Calculations on a Ru-for-Hf substitution in monoclinic HfO2 (charge -3, spin 1/2, about C1 symmetry, nucleus: O with 3 Hf at 2.05 to 2.15 Å, 3.11 Å from the atom with the most spin) with r2SCAN on HSE06 geometries (remark: this charge is never the stable one) yield a ¹⁷O CQ of -0.62 MHz and a ∫(ρ↑ − ρ↓) dV over the atom's Voronoi cell of 0.024 electrons.
Calculations on Cu in an interstitial position in alpha-quartz SiO2 (charge +2, spin 1/2, about C1 symmetry, nucleus: O with 2 Si at 1.63 to 1.67 Å, 2.4 Å from the atom with the most spin) with PBEsol on HSE06 geometries (remark: the sign means little, as η is near 1) yield a ¹⁷O CQ of -4.46 MHz.